{"compound": "PtCuCaGe₂", "space_group": "#119", "method": "GGA-PBEsol", "D(E) averaged from about 0.4 eV below to about 0.4 eV above EF [states/eV per atom]": 0.443}
{"compound": "LiBaOH", "space_group": "P4/nmm", "system": "neutral Ba vacancy, 32-atom cell", "method": "r²SCAN+D3(BJ)", "remark": "doubtful: the moment doesn't fit the electron count, so bands are partly filled on this k-mesh", "total magnetic moment per cell [Bohr magnetons]": 1.778, "maximum site-projected spin moment [Bohr magnetons]": 0.226}